Simulation summary

| Formula | Symmetry | Functional | Formation enthalpy [eV atom⁻¹] |
|---|---|---|---|
| monoclinic AsB$_2$Bi$_3$In$_2$ | C2, #5 | HSE06 | 0.4 |
| rhombohedral LaNiSiZn | R3m, #160 | GGA-PBEsol | -0.5 |
| Heusler Fe$_2$MnSi | - | LDA | -0.4 |
| tetragonal AgLaMg$_4$ | P4/mmm, #123 | AM05 | -0.1 |